Computed values

1. tetragonal YCr2Si2 [No. 139], j: 0.73, double counting: fixed, bands: r2scan, kelvin: 600: r2SCAN+DMFT at 600 K with J = 0.73 eV and a fixed double counting, paramagnetic paramagnetic DMFT band gap 0.0 eV, largest screened local moment along one axis from paramagnetic DMFT 1.68 μB, max. local √⟨m_z²⟩ (DMFT) 2.58 μB